compound	symmetry	case	functional	calculated cell absorber E_g [eV]
NaBa3Sc2InAs2O5	I-4m2	light: sun, lifetime: 1, gap: HSE06, bands: semilocal	HSE06, with r²SCAN's spin-orbit correction	1.60
Pt₂K₄Rb₅C₄I₅	C2/m, monoclinic	light: sun, lifetime: 1, gap: HSE06, bands: semilocal	HSE06, with r²SCAN's spin-orbit correction	1.46